crystal	symmetry	case	functional	remark	substitution energy E_sub [eV]
Fr2Ga3	Fmmm	Sn substituting for Ga (5-fold site), 1 in 18	DFT-r2SCAN	-	0.37
SrMgPd5P2	P4/mmm, no. 123	selenium substitutional on phosphorus (Se_P), 1 in every 8 substituted	LAK	doubtful: it includes the strain energy of another functional's geometry	0.32
Zr2FePtSb2	I-42d, no. 122	ruthenium substitutional on iron (Ru_Fe), 1 in every 4 substituted	DFT-r2SCAN	-	-1.16
FeCoNiAl	F-43m	Ru substituting for Co, 1 in 8	DFT-HSE06	doubtful: it includes the strain energy of another functional's geometry	-0.26